First-principles data

Mg4Sc3Ag (space group P4/mmm), Hf incorporated on the Sc sublattice (14-fold site), 1 in 12 by HISS => density of states within about 0.4 eV of the Fermi energy 0.537 states/eV per atom
B2 CaPd, neutral Ca monovacancy, 32-atom cell by r2SCAN => density of states within about 0.4 eV of the Fermi energy 0.376 states/eV per atom
Ti5Sn2 (space group C2/m), Nb incorporated on the Ti sublattice (site 1 of 3), 1 in 20 by HSE06 => density of states within about 0.4 eV of the Fermi energy 0.680 states/eV per atom
BaPdGe2 (space group R-3m) by HSE06 => density of states within about 0.4 eV of the Fermi energy 0.276 states/eV per atom